Relaxed structures from a DFT study of interstitial Ni at the threading edge (a-type) dislocation in SiC (P63mc)

They can include metastable forms and reference structures, such as a clean host or a free molecule. Learned potentials proposed many of the starting structures, and made any amorphous part.

The defect in the perfect supercell (C240NiSi240), relaxed in r2SCAN:
481
Lattice="15.3883 -15.992 0 15.3883 15.992 0 0 0 10.0766" pbc="T T T"
Si 15.39 -10.654 -0.001
Si 24.584 -5.353 0.009
Si 3.082 0.002 -0.001
Si 21.539 0.002 -0.001
Si 27.7 0.043 0.009
Si 9.228 5.321 -0.001
Si 12.311 5.324 -0.001
Si 15.425 10.639 0.008
Si 26.059 -2.606 0.058
Si 12.31 10.543 0.058
Si 13.951 13.385 0.058
C 15.391 -15.985 1.887
C 13.851 -13.317 1.888
C 16.928 -13.323 1.888
C 12.311 -10.656 1.888
C 15.389 -10.656 1.888
C 18.465 -10.66 1.888
C 7.696 -7.994 1.888
C 10.772 -7.993 1.887
C 13.849 -7.993 1.887
C 16.925 -7.994 1.888
C 20.001 -7.997 1.888
C 6.16 -5.33 1.888
C 9.235 -5.329 1.887
C 12.311 -5.329 1.887
C 15.386 -5.329 1.888
C 18.461 -5.33 1.888
C 21.535 -5.333 1.887
C 24.608 -5.339 1.896
C 4.621 -2.666 1.888
C 7.697 -2.665 1.888
C 10.773 -2.664 1.887
C 13.849 -2.664 1.887
C 16.925 -2.665 1.888
C 20 -2.666 1.888
C 23.075 -2.666 1.887
C 26.145 -2.657 1.916
C 3.079 0 1.888
C 6.156 -0.001 1.888
C 9.233 0 1.888
C 12.311 0 1.888
C 15.388 0 1.888
C 18.465 -0.001 1.888
C 21.543 0 1.888
C 24.619 0.007 1.887
C 27.699 0.016 1.896
C 4.616 2.664 1.888
C 7.693 2.663 1.888
C 10.772 2.664 1.888
C 13.85 2.664 1.888
C 16.928 2.663 1.888
C 20.006 2.664 1.888
C 23.082 2.669 1.888
C 26.158 2.675 1.887
C 6.152 5.327 1.888
C 9.23 5.326 1.888
C 12.311 5.328 1.888
C 15.391 5.326 1.888
C 18.469 5.327 1.888
C 21.545 5.332 1.888
C 24.621 5.336 1.888
C 7.687 7.989 1.888
C 10.767 7.989 1.887
C 13.854 7.989 1.887
C 16.934 7.989 1.887
C 20.009 7.995 1.888
C 12.311 10.642 1.916
C 15.402 10.653 1.895
C 18.475 10.659 1.887
C 13.865 13.336 1.916
C 16.935 13.326 1.887
Si 15.389 -14.208 2.519
Si 13.85 -11.542 2.519
Si 16.926 -11.546 2.519
Si 9.234 -8.881 2.519
Si 12.311 -8.88 2.519
Si 15.387 -8.881 2.519
Si 18.463 -8.884 2.519
Si 21.538 -8.889 2.519
Si 7.697 -6.218 2.519
Si 10.773 -6.217 2.519
Si 13.849 -6.217 2.519
Si 16.924 -6.218 2.519
Si 19.998 -6.221 2.519
Si 23.069 -6.227 2.521
Si 6.159 -3.554 2.519
Si 9.235 -3.553 2.519
Si 12.311 -3.552 2.519
Si 15.387 -3.553 2.519
Si 18.462 -3.554 2.519
Si 21.537 -3.556 2.519
Si 24.606 -3.561 2.527
Si 1.541 -0.888 2.518
Si 4.618 -0.889 2.519
Si 7.695 -0.889 2.519
Si 10.772 -0.888 2.519
Si 13.849 -0.888 2.519
Si 16.927 -0.889 2.519
Si 20.003 -0.889 2.519
Si 23.081 -0.888 2.518
Si 26.159 -0.872 2.527
Si 29.24 -0.872 2.527
Si 3.077 1.778 2.519
Si 6.154 1.776 2.519
Si 9.232 1.776 2.519
Si 12.311 1.776 2.519
Si 15.389 1.776 2.519
Si 18.467 1.776 2.519
Si 21.544 1.777 2.519
Si 24.621 1.784 2.519
Si 27.699 1.792 2.521
Si 4.614 4.441 2.519
Si 7.691 4.439 2.519
Si 10.771 4.44 2.519
Si 13.851 4.44 2.519
Si 16.93 4.439 2.519
Si 20.008 4.441 2.519
Si 23.083 4.445 2.519
Si 26.16 4.45 2.519
Si 9.227 7.102 2.519
Si 12.311 7.104 2.519
Si 15.394 7.102 2.519
Si 18.472 7.103 2.519
Si 21.547 7.108 2.519
Si 10.758 9.762 2.527
Si 13.864 9.762 2.527
Si 16.94 9.765 2.52
Si 20.012 9.771 2.519
Si 12.311 12.438 2.51
Si 15.404 12.431 2.527
Si 18.473 12.436 2.519
C 15.388 -14.21 4.413
C 13.85 -11.543 4.413
C 16.926 -11.547 4.413
C 9.234 -8.881 4.413
C 12.311 -8.88 4.413
C 15.387 -8.881 4.413
C 18.462 -8.884 4.413
C 21.538 -8.889 4.413
C 7.697 -6.218 4.413
C 10.773 -6.217 4.413
C 13.849 -6.217 4.413
C 16.924 -6.218 4.413
C 19.998 -6.221 4.413
C 23.07 -6.227 4.411
C 6.158 -3.554 4.413
C 9.234 -3.553 4.413
C 12.311 -3.552 4.413
C 15.387 -3.553 4.413
C 18.463 -3.554 4.413
C 21.539 -3.556 4.413
C 24.612 -3.559 4.415
C 1.539 -0.889 4.414
C 4.617 -0.889 4.413
C 7.695 -0.888 4.413
C 10.772 -0.888 4.413
C 13.849 -0.888 4.413
C 16.927 -0.888 4.413
C 20.005 -0.889 4.413
C 23.083 -0.889 4.414
C 26.16 -0.879 4.415
C 29.238 -0.879 4.415
C 3.076 1.777 4.413
C 6.154 1.776 4.413
C 9.232 1.776 4.413
C 12.311 1.777 4.413
C 15.389 1.776 4.413
C 18.467 1.776 4.413
C 21.545 1.777 4.413
C 24.622 1.781 4.413
C 27.699 1.791 4.411
C 4.614 4.441 4.413
C 7.692 4.44 4.413
C 10.771 4.441 4.413
C 13.85 4.441 4.413
C 16.93 4.44 4.413
C 20.008 4.441 4.413
C 23.084 4.445 4.413
C 26.16 4.449 4.413
C 9.229 7.104 4.413
C 12.311 7.106 4.414
C 15.393 7.104 4.413
C 18.472 7.104 4.413
C 21.547 7.107 4.413
C 10.764 9.767 4.415
C 13.858 9.767 4.415
C 16.94 9.766 4.41
C 20.011 9.771 4.413
C 12.311 12.438 4.406
C 15.397 12.433 4.414
C 18.471 12.436 4.413
Si 15.39 -15.987 5.039
Si 13.85 -13.318 5.037
Si 16.927 -13.324 5.037
Si 12.311 -10.656 5.037
Si 15.388 -10.657 5.037
Si 18.464 -10.661 5.037
Si 7.696 -7.994 5.037
Si 10.772 -7.993 5.037
Si 13.849 -7.993 5.037
Si 16.925 -7.994 5.037
Si 20.001 -7.998 5.037
Si 6.16 -5.331 5.037
Si 9.235 -5.329 5.037
Si 12.311 -5.329 5.037
Si 15.387 -5.329 5.037
Si 18.462 -5.331 5.037
Si 21.536 -5.334 5.037
Si 24.608 -5.339 5.03
Si 4.62 -2.666 5.037
Si 7.696 -2.665 5.037
Si 10.772 -2.664 5.037
Si 13.849 -2.664 5.037
Si 16.925 -2.665 5.037
Si 20.002 -2.666 5.037
Si 23.077 -2.667 5.039
Si 26.154 -2.663 5.027
Si 3.078 0 5.037
Si 6.155 0 5.037
Si 9.233 0 5.037
Si 12.311 0 5.037
Si 15.388 0 5.037
Si 18.466 -0.001 5.037
Si 21.544 0 5.037
Si 24.62 0.005 5.039
Si 27.699 0.015 5.03
Si 4.615 2.664 5.037
Si 7.693 2.664 5.037
Si 10.771 2.664 5.037
Si 13.85 2.664 5.037
Si 16.929 2.664 5.037
Si 20.006 2.664 5.037
Si 23.083 2.668 5.037
Si 26.16 2.673 5.037
Si 6.152 5.328 5.037
Si 9.23 5.327 5.037
Si 12.311 5.329 5.037
Si 15.391 5.327 5.037
Si 18.47 5.328 5.037
Si 21.546 5.331 5.037
Si 24.622 5.335 5.037
Si 7.688 7.991 5.037
Si 10.768 7.991 5.039
Si 13.854 7.991 5.039
Si 16.934 7.991 5.037
Si 20.009 7.995 5.037
Si 12.311 10.654 5.026
Si 15.402 10.653 5.03
Si 18.474 10.658 5.037
Si 13.855 13.329 5.027
Si 16.933 13.325 5.039
C 15.391 -15.985 6.928
C 13.851 -13.317 6.925
C 16.928 -13.323 6.926
C 12.311 -10.655 6.925
C 15.389 -10.656 6.925
C 18.465 -10.66 6.926
C 7.696 -7.994 6.926
C 10.772 -7.993 6.926
C 13.849 -7.993 6.926
C 16.925 -7.994 6.926
C 20 -7.998 6.925
C 6.16 -5.331 6.925
C 9.235 -5.329 6.926
C 12.311 -5.329 6.926
C 15.386 -5.329 6.926
C 18.461 -5.331 6.925
C 21.534 -5.333 6.925
C 24.597 -5.345 6.91
C 4.621 -2.666 6.926
C 7.697 -2.665 6.926
C 10.773 -2.665 6.926
C 13.849 -2.665 6.926
C 16.925 -2.665 6.926
C 20 -2.666 6.926
C 23.075 -2.667 6.927
C 26.147 -2.658 6.909
C 3.079 0.001 6.926
C 6.156 0 6.926
C 9.233 0 6.926
C 12.311 0 6.926
C 15.388 0 6.926
C 18.465 -0.001 6.926
C 21.542 0.001 6.926
C 24.619 0.007 6.928
C 27.699 0.028 6.91
C 4.616 2.665 6.926
C 7.693 2.663 6.926
C 10.771 2.664 6.926
C 13.85 2.664 6.926
C 16.928 2.663 6.926
C 20.006 2.665 6.926
C 23.082 2.669 6.926
C 26.158 2.675 6.925
C 6.152 5.327 6.926
C 9.23 5.326 6.926
C 12.311 5.328 6.926
C 15.391 5.326 6.926
C 18.47 5.327 6.925
C 21.545 5.332 6.926
C 24.621 5.336 6.925
C 7.687 7.989 6.925
C 10.767 7.989 6.928
C 13.854 7.989 6.927
C 16.935 7.989 6.925
C 20.009 7.994 6.925
C 12.311 10.644 6.908
C 15.412 10.647 6.91
C 18.475 10.659 6.925
C 13.863 13.334 6.909
C 16.935 13.325 6.927
Si 26.129 -4.461 7.531
Si 24.614 -1.773 7.549
Si 27.699 -1.741 7.531
Si 12.311 8.875 7.549
Si 13.88 11.531 7.53
Si 15.396 14.219 7.549
Si 12.311 -12.431 7.557
Si 15.39 -12.431 7.557
Si 18.467 -12.436 7.557
Si 10.772 -9.769 7.557
Si 13.85 -9.769 7.557
Si 16.927 -9.77 7.557
Si 20.003 -9.774 7.557
Si 9.234 -7.105 7.557
Si 12.311 -7.105 7.557
Si 15.387 -7.105 7.557
Si 18.463 -7.107 7.557
Si 21.538 -7.111 7.557
Si 4.623 -4.443 7.557
Si 7.697 -4.442 7.557
Si 10.773 -4.441 7.557
Si 13.849 -4.441 7.557
Si 16.924 -4.442 7.557
Si 19.998 -4.443 7.557
Si 23.071 -4.446 7.558
Si 3.084 -1.777 7.557
Si 6.159 -1.777 7.557
Si 9.234 -1.777 7.557
Si 12.311 -1.777 7.557
Si 15.387 -1.777 7.557
Si 18.463 -1.777 7.557
Si 21.538 -1.777 7.557
Si 1.542 0.893 7.557
Si 4.618 0.888 7.557
Si 7.695 0.887 7.557
Si 10.772 0.887 7.557
Si 13.849 0.887 7.557
Si 16.927 0.887 7.557
Si 20.004 0.888 7.557
Si 23.079 0.893 7.557
Si 26.158 0.901 7.558
Si 29.24 0.901 7.558
Si 6.154 3.551 7.557
Si 9.232 3.55 7.557
Si 12.311 3.551 7.557
Si 15.39 3.55 7.557
Si 18.467 3.551 7.557
Si 21.543 3.556 7.557
Si 24.619 3.561 7.557
Si 7.69 6.213 7.557
Si 10.769 6.212 7.557
Si 13.852 6.212 7.557
Si 16.931 6.213 7.557
Si 20.007 6.218 7.557
Si 23.083 6.222 7.557
Si 9.224 8.876 7.558
Si 15.398 8.876 7.557
Si 18.472 8.881 7.557
Si 21.547 8.885 7.557
Si 16.939 11.546 7.557
Ni 12.308 12.44 9.158
C 24.576 -1.751 9.445
C 12.311 8.832 9.445
C 15.433 14.241 9.445
C 12.311 -12.428 9.451
C 15.394 -12.427 9.451
C 18.469 -12.434 9.451
C 10.771 -9.768 9.451
C 13.85 -9.768 9.451
C 16.928 -9.768 9.451
C 20.003 -9.774 9.451
C 9.234 -7.105 9.451
C 12.311 -7.105 9.451
C 15.387 -7.105 9.451
C 18.463 -7.107 9.451
C 21.536 -7.112 9.451
C 26.058 -4.504 9.453
C 4.628 -4.442 9.451
C 7.699 -4.441 9.451
C 10.773 -4.441 9.451
C 13.848 -4.441 9.451
C 16.922 -4.441 9.451
C 19.993 -4.442 9.451
C 23.058 -4.449 9.453
C 3.093 -1.775 9.452
C 6.162 -1.777 9.451
C 9.236 -1.777 9.451
C 12.311 -1.777 9.451
C 15.386 -1.777 9.451
C 18.46 -1.777 9.451
C 21.529 -1.775 9.452
C 27.7 -1.657 9.453
C 1.548 0.9 9.451
C 4.62 0.889 9.452
C 7.695 0.886 9.451
C 10.772 0.887 9.451
C 13.849 0.887 9.451
C 16.926 0.886 9.451
C 20.002 0.889 9.452
C 23.073 0.9 9.451
C 26.154 0.914 9.453
C 29.245 0.914 9.453
C 6.154 3.55 9.451
C 9.231 3.547 9.451
C 12.311 3.549 9.452
C 15.39 3.547 9.451
C 18.467 3.55 9.451
C 21.541 3.558 9.451
C 24.616 3.565 9.451
C 7.688 6.208 9.451
C 10.767 6.204 9.452
C 13.855 6.204 9.452
C 16.933 6.208 9.451
C 20.007 6.218 9.451
C 23.082 6.224 9.451
C 9.215 8.865 9.453
C 15.406 8.865 9.453
C 18.474 8.88 9.451
C 21.547 8.885 9.451
C 13.95 11.491 9.452
C 16.952 11.543 9.453
Si 15.397 -15.968 10.074
Si 13.854 -13.309 10.075
Si 16.931 -13.318 10.075
Si 12.311 -10.654 10.075
Si 18.465 -10.659 10.075
Si 7.696 -7.993 10.075
Si 10.772 -7.992 10.075
Si 13.849 -7.992 10.075
Si 16.925 -7.993 10.075
Si 19.999 -7.998 10.075
Si 6.163 -5.33 10.075
Si 9.236 -5.329 10.075
Si 12.311 -5.329 10.075
Si 15.386 -5.329 10.075
Si 18.459 -5.331 10.075
Si 21.527 -5.335 10.075
Si 4.627 -2.666 10.075
Si 7.698 -2.665 10.075
Si 10.773 -2.665 10.075
Si 13.848 -2.665 10.075
Si 16.923 -2.665 10.075
Si 19.995 -2.666 10.075
Si 23.058 -2.67 10.074
Si 6.157 -0.001 10.075
Si 9.234 -0.001 10.075
Si 12.311 -0.001 10.075
Si 15.388 -0.001 10.075
Si 18.464 -0.001 10.075
Si 24.613 0.024 10.074
Si 4.617 2.665 10.075
Si 7.693 2.662 10.075
Si 10.771 2.662 10.075
Si 13.85 2.662 10.075
Si 16.929 2.662 10.075
Si 20.005 2.665 10.075
Si 23.079 2.674 10.075
Si 26.156 2.683 10.075
Si 6.151 5.325 10.075
Si 15.394 5.321 10.075
Si 18.47 5.325 10.075
Si 21.544 5.333 10.075
Si 24.62 5.338 10.075
Si 7.682 7.983 10.075
Si 10.756 7.975 10.074
Si 13.865 7.975 10.074
Si 16.939 7.983 10.075
Si 20.01 7.994 10.075
Si 18.483 10.658 10.075
Si 16.952 13.323 10.074

The defect in the perfect supercell (C240NiSi240, charge +1, net moment 1 μB), relaxed in r2SCAN:
481
Lattice="15.3883 -15.992 0 15.3883 15.992 0 0 0 10.0766" pbc="T T T"
Ni 29.269 0.85 1.397
C 16.962 -13.308 1.882
C 13.855 -13.239 1.885
C 15.391 -10.652 1.887
C 18.474 -10.652 1.886
C 12.299 -10.643 1.887
C 7.692 -7.993 1.887
C 10.767 -7.987 1.887
C 13.848 -7.99 1.887
C 16.929 -7.991 1.887
C 20.007 -7.993 1.887
C 6.157 -5.332 1.887
C 9.232 -5.328 1.887
C 12.31 -5.328 1.887
C 15.388 -5.328 1.887
C 18.466 -5.329 1.887
C 21.543 -5.331 1.887
C 24.618 -5.336 1.887
C 4.622 -2.668 1.886
C 7.697 -2.665 1.887
C 10.773 -2.664 1.887
C 13.85 -2.664 1.887
C 16.926 -2.664 1.887
C 20.002 -2.665 1.887
C 23.077 -2.667 1.888
C 26.152 -2.674 1.888
C 0.113 -0.035 1.855
C 3.096 0 1.884
C 6.164 0 1.886
C 9.237 0.001 1.887
C 12.312 0.001 1.887
C 15.387 0 1.887
C 18.462 0 1.887
C 21.533 0.001 1.887
C 24.599 0.001 1.888
C 27.612 -0.044 1.898
C 4.628 2.668 1.886
C 7.699 2.666 1.886
C 10.774 2.665 1.887
C 13.849 2.665 1.887
C 16.925 2.665 1.887
C 20 2.666 1.887
C 23.072 2.668 1.887
C 26.136 2.68 1.885
C 6.158 5.332 1.887
C 9.234 5.33 1.887
C 12.311 5.329 1.887
C 15.388 5.329 1.887
C 18.465 5.329 1.887
C 21.54 5.331 1.887
C 24.613 5.338 1.887
C 7.694 7.995 1.887
C 10.771 7.992 1.887
C 13.849 7.992 1.887
C 16.928 7.991 1.887
C 20.005 7.993 1.887
C 12.308 10.651 1.886
C 15.392 10.651 1.887
C 18.47 10.653 1.886
C 13.852 13.293 1.884
C 16.938 13.309 1.886
Si 13.836 -11.503 2.527
Si 16.939 -11.526 2.519
Si 9.228 -8.876 2.519
Si 12.304 -8.866 2.519
Si 15.389 -8.869 2.519
Si 18.47 -8.875 2.519
Si 21.545 -8.884 2.518
Si 7.695 -6.217 2.518
Si 10.77 -6.211 2.519
Si 13.849 -6.212 2.519
Si 16.927 -6.213 2.519
Si 20.004 -6.217 2.519
Si 23.078 -6.223 2.519
Si 6.162 -3.556 2.518
Si 9.236 -3.552 2.518
Si 12.311 -3.551 2.519
Si 15.387 -3.551 2.519
Si 18.463 -3.552 2.519
Si 21.537 -3.556 2.519
Si 24.608 -3.564 2.52
Si 1.584 -0.918 2.527
Si 4.635 -0.894 2.518
Si 7.702 -0.889 2.518
Si 10.775 -0.888 2.518
Si 13.849 -0.887 2.519
Si 16.924 -0.888 2.519
Si 19.996 -0.889 2.519
Si 23.061 -0.892 2.52
Si 26.107 -0.907 2.531
Si 3.103 1.777 2.519
Si 6.167 1.777 2.518
Si 9.238 1.777 2.518
Si 12.312 1.777 2.518
Si 15.387 1.777 2.519
Si 18.461 1.777 2.519
Si 21.533 1.777 2.519
Si 24.596 1.778 2.522
Si 4.623 4.446 2.518
Si 7.698 4.442 2.518
Si 10.773 4.441 2.518
Si 13.849 4.44 2.518
Si 16.926 4.441 2.519
Si 20.001 4.442 2.519
Si 23.075 4.446 2.52
Si 26.147 4.464 2.521
Si 9.232 7.104 2.518
Si 12.31 7.103 2.519
Si 15.389 7.103 2.518
Si 18.467 7.104 2.518
Si 21.542 7.108 2.519
Si 10.767 9.764 2.519
Si 13.85 9.764 2.519
Si 16.932 9.763 2.519
Si 20.01 9.768 2.518
Si 12.296 12.415 2.521
Si 15.402 12.417 2.521
Si 18.48 12.424 2.518
Si 15.464 -14.138 2.587
Si 29.182 -0.995 2.591
Si 27.614 1.816 2.583
C 15.396 -14.21 4.438
C 13.847 -11.536 4.415
C 16.929 -11.545 4.412
C 9.232 -8.881 4.413
C 12.309 -8.877 4.413
C 15.389 -8.878 4.412
C 18.467 -8.881 4.413
C 21.543 -8.884 4.413
C 7.695 -6.218 4.413
C 10.772 -6.216 4.413
C 13.849 -6.216 4.413
C 16.927 -6.216 4.413
C 20.004 -6.218 4.413
C 23.08 -6.221 4.413
C 6.159 -3.555 4.412
C 9.235 -3.553 4.413
C 12.311 -3.552 4.413
C 15.388 -3.552 4.413
C 18.465 -3.553 4.413
C 21.541 -3.554 4.413
C 24.616 -3.558 4.413
C 1.554 -0.898 4.414
C 4.625 -0.891 4.411
C 7.699 -0.889 4.412
C 10.774 -0.888 4.413
C 13.85 -0.888 4.413
C 16.925 -0.888 4.413
C 20.001 -0.889 4.413
C 23.075 -0.89 4.413
C 26.147 -0.894 4.417
C 29.237 -0.9 4.439
C 3.084 1.776 4.412
C 6.16 1.776 4.412
C 9.235 1.777 4.412
C 12.311 1.777 4.413
C 15.388 1.777 4.413
C 18.464 1.777 4.413
C 21.54 1.777 4.414
C 24.616 1.777 4.415
C 27.69 1.783 4.436
C 4.618 4.443 4.412
C 7.695 4.442 4.412
C 10.772 4.442 4.413
C 13.849 4.441 4.413
C 16.927 4.441 4.413
C 20.003 4.442 4.413
C 23.08 4.443 4.414
C 26.157 4.447 4.415
C 9.232 7.106 4.413
C 12.31 7.106 4.413
C 15.389 7.106 4.413
C 18.467 7.106 4.413
C 21.544 7.107 4.413
C 10.77 9.77 4.413
C 13.85 9.77 4.413
C 16.93 9.769 4.413
C 20.008 9.77 4.413
C 12.308 12.434 4.414
C 15.392 12.433 4.414
C 18.473 12.432 4.411
Si 13.849 -13.309 5.04
Si 16.948 -13.315 5.046
Si 18.473 -10.655 5.037
Si 12.305 -10.649 5.039
Si 15.392 -10.649 5.037
Si 7.692 -7.994 5.037
Si 10.769 -7.989 5.038
Si 13.849 -7.989 5.037
Si 16.929 -7.99 5.037
Si 20.007 -7.993 5.037
Si 6.158 -5.332 5.037
Si 9.233 -5.328 5.037
Si 12.31 -5.327 5.037
Si 15.388 -5.327 5.037
Si 18.466 -5.328 5.037
Si 21.542 -5.331 5.037
Si 24.618 -5.336 5.038
Si 4.624 -2.669 5.036
Si 7.698 -2.665 5.037
Si 10.773 -2.664 5.037
Si 13.85 -2.663 5.037
Si 16.926 -2.664 5.037
Si 20.001 -2.665 5.037
Si 23.076 -2.668 5.038
Si 26.152 -2.675 5.039
Si 0.018 -0.01 5.035
Si 3.093 -0.004 5.035
Si 6.164 -0.001 5.036
Si 9.237 0 5.037
Si 12.312 0 5.037
Si 15.387 0 5.037
Si 18.462 0 5.037
Si 21.535 0 5.038
Si 24.607 0 5.04
Si 27.684 -0.007 5.042
Si 4.626 2.667 5.037
Si 7.699 2.666 5.037
Si 10.774 2.665 5.037
Si 13.849 2.665 5.037
Si 16.925 2.665 5.037
Si 20 2.666 5.038
Si 23.073 2.668 5.039
Si 26.141 2.677 5.048
Si 6.159 5.332 5.037
Si 9.235 5.329 5.037
Si 12.311 5.328 5.037
Si 15.388 5.328 5.037
Si 18.464 5.329 5.037
Si 21.54 5.332 5.037
Si 24.614 5.337 5.039
Si 7.694 7.994 5.037
Si 10.771 7.991 5.037
Si 13.85 7.991 5.037
Si 16.928 7.991 5.037
Si 20.005 7.994 5.037
Si 12.309 10.651 5.038
Si 15.391 10.651 5.038
Si 18.47 10.655 5.037
Si 13.851 13.302 5.049
Si 16.938 13.315 5.037
C 13.85 -13.319 6.922
C 16.936 -13.321 6.923
C 12.308 -10.655 6.925
C 15.39 -10.655 6.923
C 18.469 -10.658 6.925
C 7.693 -7.995 6.926
C 10.77 -7.992 6.926
C 13.849 -7.993 6.926
C 16.928 -7.993 6.925
C 20.006 -7.994 6.925
C 6.157 -5.331 6.925
C 9.233 -5.329 6.925
C 12.311 -5.329 6.926
C 15.388 -5.329 6.926
C 18.466 -5.329 6.926
C 21.543 -5.33 6.926
C 24.62 -5.333 6.926
C 4.62 -2.667 6.925
C 7.696 -2.665 6.925
C 10.773 -2.665 6.925
C 13.85 -2.665 6.926
C 16.926 -2.665 6.926
C 20.003 -2.665 6.926
C 23.08 -2.666 6.926
C 26.156 -2.67 6.925
C 0.009 -0.005 6.918
C 3.088 -0.002 6.92
C 6.16 0 6.924
C 9.236 0 6.925
C 12.312 0 6.925
C 15.388 0 6.926
C 18.464 0 6.926
C 21.54 0 6.926
C 24.615 0 6.926
C 27.694 -0.003 6.923
C 4.621 2.666 6.925
C 7.697 2.665 6.925
C 10.773 2.665 6.925
C 13.85 2.665 6.925
C 16.926 2.665 6.926
C 20.002 2.665 6.926
C 23.078 2.666 6.927
C 26.153 2.67 6.928
C 6.157 5.331 6.925
C 9.234 5.33 6.925
C 12.311 5.329 6.925
C 15.388 5.329 6.925
C 18.465 5.33 6.926
C 21.542 5.331 6.926
C 24.618 5.333 6.927
C 7.694 7.995 6.925
C 10.771 7.994 6.926
C 13.85 7.993 6.926
C 16.928 7.993 6.925
C 20.005 7.995 6.925
C 12.31 10.657 6.926
C 15.39 10.657 6.926
C 18.469 10.658 6.925
C 13.85 13.317 6.926
C 16.934 13.319 6.922
Si 12.302 -12.428 7.546
Si 15.399 -12.428 7.543
Si 27.696 -1.79 7.545
Si 1.557 0.892 7.538
Si 26.147 0.892 7.546
Si 29.241 0.888 7.527
Si 15.395 14.2 7.54
Si 18.477 -12.432 7.557
Si 10.766 -9.765 7.557
Si 13.849 -9.766 7.555
Si 16.932 -9.766 7.556
Si 20.01 -9.769 7.556
Si 9.231 -7.104 7.557
Si 12.309 -7.103 7.557
Si 15.389 -7.103 7.556
Si 18.468 -7.104 7.556
Si 21.545 -7.107 7.557
Si 4.619 -4.445 7.556
Si 7.695 -4.441 7.556
Si 10.772 -4.44 7.557
Si 13.849 -4.44 7.557
Si 16.927 -4.44 7.557
Si 20.004 -4.441 7.557
Si 23.08 -4.444 7.557
Si 26.157 -4.45 7.556
Si 3.085 -1.781 7.553
Si 6.16 -1.778 7.556
Si 9.236 -1.776 7.556
Si 12.312 -1.776 7.557
Si 15.388 -1.776 7.557
Si 18.464 -1.776 7.557
Si 21.539 -1.777 7.557
Si 24.616 -1.779 7.556
Si 4.627 0.889 7.554
Si 7.7 0.889 7.556
Si 10.774 0.889 7.556
Si 13.85 0.888 7.557
Si 16.925 0.889 7.557
Si 19.999 0.889 7.557
Si 23.073 0.89 7.557
Si 6.162 3.555 7.556
Si 9.236 3.553 7.556
Si 12.312 3.552 7.557
Si 15.387 3.552 7.557
Si 18.463 3.553 7.557
Si 21.537 3.555 7.557
Si 24.611 3.56 7.559
Si 7.697 6.219 7.556
Si 10.773 6.216 7.557
Si 13.85 6.215 7.557
Si 16.926 6.216 7.557
Si 20.002 6.218 7.557
Si 23.078 6.222 7.557
Si 9.232 8.881 7.557
Si 12.31 8.878 7.557
Si 15.389 8.878 7.557
Si 18.467 8.88 7.556
Si 21.543 8.884 7.557
Si 13.85 11.537 7.558
Si 16.932 11.541 7.556
C 12.294 -12.422 9.441
C 15.406 -12.422 9.437
C 3.082 -1.779 9.45
C 27.695 -1.798 9.44
C 1.57 0.897 9.428
C 4.628 0.89 9.449
C 26.139 0.895 9.441
C 29.247 0.892 9.396
C 15.396 14.188 9.432
C 18.473 -12.434 9.451
C 10.766 -9.766 9.451
C 13.849 -9.769 9.451
C 16.932 -9.766 9.45
C 20.008 -9.77 9.45
C 9.23 -7.104 9.451
C 12.309 -7.105 9.451
C 15.389 -7.105 9.451
C 18.468 -7.105 9.451
C 21.545 -7.107 9.451
C 4.618 -4.444 9.45
C 7.694 -4.441 9.451
C 10.772 -4.441 9.451
C 13.849 -4.441 9.451
C 16.927 -4.441 9.451
C 20.005 -4.441 9.451
C 23.082 -4.443 9.451
C 26.157 -4.449 9.451
C 6.158 -1.777 9.45
C 9.235 -1.776 9.451
C 12.311 -1.776 9.451
C 15.388 -1.776 9.451
C 18.465 -1.776 9.451
C 21.541 -1.776 9.452
C 24.618 -1.778 9.452
C 7.7 0.889 9.45
C 10.774 0.889 9.451
C 13.85 0.889 9.451
C 16.925 0.889 9.451
C 20 0.889 9.451
C 23.073 0.89 9.451
C 6.16 3.555 9.45
C 9.236 3.554 9.451
C 12.311 3.553 9.451
C 15.388 3.553 9.451
C 18.464 3.553 9.451
C 21.54 3.555 9.451
C 24.616 3.557 9.454
C 7.696 6.219 9.451
C 10.773 6.218 9.451
C 13.849 6.217 9.451
C 16.926 6.217 9.451
C 20.003 6.218 9.451
C 23.079 6.221 9.451
C 9.233 8.882 9.451
C 12.31 8.881 9.451
C 15.388 8.88 9.451
C 18.467 8.88 9.451
C 21.542 8.884 9.451
C 13.85 11.543 9.453
C 16.931 11.54 9.45
Si 13.851 -13.254 10.015
Si 0.074 -0.04 9.996
Si 27.637 -0.036 10.018
Si 16.939 -13.321 10.066
Si 18.472 -10.654 10.074
Si 12.303 -10.642 10.075
Si 15.394 -10.644 10.073
Si 7.692 -7.993 10.075
Si 10.768 -7.987 10.075
Si 13.849 -7.988 10.075
Si 16.93 -7.988 10.074
Si 20.006 -7.993 10.075
Si 6.158 -5.332 10.075
Si 9.233 -5.327 10.075
Si 12.31 -5.326 10.075
Si 15.388 -5.327 10.075
Si 18.466 -5.328 10.075
Si 21.541 -5.331 10.075
Si 24.617 -5.337 10.075
Si 4.624 -2.669 10.074
Si 7.698 -2.665 10.075
Si 10.774 -2.664 10.075
Si 13.85 -2.663 10.075
Si 16.925 -2.664 10.075
Si 20.001 -2.665 10.075
Si 23.075 -2.668 10.075
Si 26.148 -2.679 10.074
Si 3.1 -0.003 10.071
Si 6.166 -0.001 10.074
Si 9.238 0 10.075
Si 12.312 0 10.075
Si 15.387 0 10.075
Si 18.461 0 10.075
Si 21.534 0 10.075
Si 24.601 -0.003 10.075
Si 4.627 2.667 10.074
Si 7.7 2.665 10.074
Si 10.774 2.665 10.075
Si 13.85 2.664 10.075
Si 16.925 2.665 10.075
Si 20 2.666 10.075
Si 23.073 2.668 10.075
Si 26.151 2.672 10.07
Si 6.159 5.332 10.075
Si 9.235 5.329 10.075
Si 12.311 5.328 10.075
Si 15.388 5.328 10.075
Si 18.464 5.329 10.075
Si 21.54 5.332 10.075
Si 24.615 5.337 10.075
Si 7.694 7.994 10.075
Si 10.771 7.992 10.075
Si 13.85 7.991 10.075
Si 16.928 7.991 10.075
Si 20.005 7.993 10.075
Si 12.308 10.653 10.074
Si 15.392 10.652 10.075
Si 18.472 10.653 10.074
Si 13.851 13.316 10.067
Si 16.941 13.31 10.072
